Simulation summary

3C-SiC [F-43m], under biaxial strain of +4.5% in the (111) plane | DFT (PBEsol) | frequency of the lowest Γ-point optical mode (negative values denote imaginary frequencies): 692.7 cm-1
Bi2Sb2S3Te3 [R-3m], +2.25% shear deformation between [1-100] and [0001] | PET-MAD-S 1.6+D3(BJ) (machine-learned potential) (remark: without LO-TO splitting) | highest-frequency Γ mode without LO–TO splitting: 247 cm-1
VWIrCu [Pmmm] | PET-OMat-S (machine-learned potential) | Voigt–Reuss–Hill shear modulus: 114.0 GPa | Young's modulus E in the Hill approximation: 295.5 GPa | Poisson's ratio (Voigt–Reuss–Hill average): 0.296 | polycrystalline longitudinal sound velocity: 5.174 km/s | transverse elastic wave velocity in the polycrystal: 2.787 km/s | elastic Debye temperature θD: 385.5 K
In4NP3 [R3m] | HSE06 hybrid DFT | ΔHf: -0.09 eV atom⁻¹
TaNbCo6Al4 [I4/mmm], -1.5% biaxial strain in the (001) plane | r²SCAN+rVV10 | theoretical E_gap: 0.00 eV
TiMo3Si2C6 [P3m1], +1.5% [0001] uniaxial strain | r2SCAN meta-GGA | average volume per atom: 12.1 Å³/atom
LuTiGa [P4/nmm] | DFT-LDA | average volume per atom: 19.1 Å³/atom
SrSbPO6 [P312], with the lattice vectors of SrSbAsO6 | r2SCAN meta-GGA (remark: without LO-TO splitting) | highest-frequency Γ mode without LO–TO splitting: 734 cm-1
antifluorite Li2O | HSE06+BSE | n at 589 nm including e–h interaction: 1.786; vs lab value: refractive index 1.64 (at 590 nm)
BaCa5Si2O2 [Imm2] | DFT-LDA (remark: doubtful: it includes the strain energy of another functional's geometry) | ΔH_mix relative to Ca3SiO (Imma) and Ba3SiO (Imma): 66.64 meV per atom
SnGeC2 [Cmmm] | r2SCAN meta-GGA | average ε∞: 8.152 | orientationally averaged refractive index in the long-wavelength limit: 2.855
rock-salt SnSe, -3% [111] uniaxial strain | r2SCAN meta-GGA | theoretical E_gap: 0.00 eV; vs lab value: unstrained SnSe (Pnma): band gap 0.9 eV (indirect)